Calculated properties

Crystal & Symmetry & Theory & Total (electronic + ionic) dielectric constant \\
\hline
alpha-Cu3V2O8 & P-1 & r²SCAN and HSE06 & 8.9 \\
CdSeO3 & Pnma & DFT-r2SCAN & 10.7 \\
monoclinic CoTi2O5 (cobalt dititanate) & C2/c & r²SCAN+U and HSE06 & 29.0 \\
orthorhombic Cs3SbS4 (cesium tetrathioantimonate) & Pnma & r²SCAN and r²SCAN+rVV10 & 7.2 \\